Calculated properties

single NbOCl2 sheet adopting the NbOI2 crystal structure, under +1% biaxial strain, relaxed from a polar initial structure by DFT (LDA) (remark: not checked against measurements) -> 2D stress along the metal-oxygen chain axis (positive if tensile) 1.28 N/m, 2D stress along the halogen-bridged axis (positive if tensile) 0.72 N/m